Calculated properties

crystal	space group	functional	band center of the strongest IR absorption [1/cm]	intensity of the strongest infrared line [km/mol]	sum of IR intensities [km/mol]	wavenumber of the highest-lying longitudinal polar phonon [1/cm]
calcium dialuminate	C2/c	DFT (r2SCAN)	703	1012	8039	1021
BS3Tl	P2_1/c	DFT (r2SCAN)	635	309	1091	749
AsGaSZn	R3m	DFT (r2SCAN)	241	375	1065	350
Ag2Ba2CoO2Se2	I4/mmm	r²SCAN and PBEsol+U	233	2460	4232	394
K2Co(CO3)2·4H2O	P2_1/c	r²SCAN+U+rVV10 and HSE06	2851	4009	26445	3411
Ba2NiO8P2	P2_1/c	r²SCAN+U and HSE06	999	1561	7952	1169
Al2Ga3P3S3	Pmm2	DFT (r2SCAN)	517	863	4497	552
Ba3GdInS6	R-3c	r²SCAN+rVV10 and HSE06	178	1516	4648	306
F2Ga2GeO4	Pnma	DFT (r2SCAN)	701	661	4927	856
Cu4Ge3SiO12	Pmm2	r²SCAN+rVV10 and HSE06	766	2031	10752	1054
BaLaZnNbO6	P1	DFT (r2SCAN)	192	1429	11158	754
Ru2Ge3	Pbcn	DFT (r2SCAN)	296	557	4427	347
ferroelectric lithium tantalate	-	DFT (r2SCAN)	586	1842	7180	851
CaO6W2	C2/m	r²SCAN+U and HSE06	528	2222	9082	774
AsCa4NTe	Cmcm	r²SCAN+rVV10 and r²SCAN	419	1278	5355	486
Au3NbSe2Te2	Cmm2	r²SCAN+rVV10 and r²SCAN	273	57.9	182	275
BiCoO(AsO4)	P-1	r²SCAN+U and HSE06	770	778	5642	879
Sr2GeS8O28	P21/c	DFT (r2SCAN)	1358	1724	21401	1439
CdSeTeZn	R3m	r²SCAN+rVV10 and r²SCAN	173	291	603	230
cesium tetrabromoaluminate	Pnma	r²SCAN+rVV10 and r²SCAN	389	243	798	438
Cr2K3NaO8	P-3m1	DFT (r2SCAN)	914	2639	5083	1030
β-calcium formate	-	r²SCAN+rVV10 and r²SCAN	1600	2350	4231	2996
Gd2O4Zn	C2/m	r²SCAN and HSE06	210	942	4896	740
InMoO4	P21/c	r²SCAN+U and HSE06	464	1104	7857	815